With rev-vdW-DF2, we obtain for the reaction Co(Me-amd)* → Co* + Me-amd* on Co/Si-terminated CoSi2(110) (Me-amd: N,N'-dimethylacetamidinate) a dTS(Co-N), breaking bond of 2.36 Å, a magnitude of the TS imaginary frequency with the slab atoms held fixed of 80 1/cm, a total net Bader charge of the adsorbed species in the TS geometry of -0.88 e and a ΔE_ZPE‡ for the forward reaction of -0.03 eV.